Computed values

Cd2In4Sn2AsP7 (Cm), temperature: 300 / Boltzmann equation in r2SCAN+rVV10 / isotropically averaged lattice contribution to the thermal conductivity at 300 K (vdW-corrected r2SCAN): 20.6 W/mK / lowest directional κL at 300 K (r2SCAN, phonon BTE): 19.76 W/mK / κL,max/κL,min at 300 K (r2SCAN, BTE): 1.11 / r2SCAN BTE mode-averaged phonon linewidth normalized by frequency at 300 K: 0.48 % / relative coherence contribution to the lattice thermal conductivity at 300 K (BTE, r2SCAN): 0.47 %
RbSbF4 (Ama2), (011) surface / r²SCAN / specific surface energy: 0.22 J m⁻²